First-principles data

crystal & case & functional & remark & transition-state Hirshfeld charge of the reacting silicon atom [e] & transition-state Hirshfeld charge of the reacting fluorine atom [e] & transition-state Hirshfeld charge of the reacting oxygen atom [e] \\
\hline
F/NH-terminated a-Si$_3$N$_4$ (4.3 F/nm², 4.3 NH/nm²) & etch step (*N)3SiF + HF(g) + H2O(g) → (*N)2SiF2 + *NH + H2O(g) (HF breaking the Si-N back bond, with H2O as the proton's relay), fourfold-coordinated Si, initially 1.58 Å from F and 1.73/1.77/1.80 Å from its N neighbors, 1.77 Å bond dissociates, 1.16 nm² simulation cell & r2SCAN+rVV10 & one patch of a glass that a learned potential made; one site of one small amorphous model; the surface is metastable, as it has a lower form & 0.52 & -0.20 & -0.18 \\